## orthorhombic Cs-Pt-In-Ga compound CsPt$_3$In$_5$Ga [Pmmn]
r²SCAN+rVV10 results
magnetic moment: 0.00 Bohr magnetons per atom

## orthorhombic AcCdSbSe [Pmmn], (103) slab
r²SCAN+rVV10 results
γ$_{surf}$: 0.69 J/m²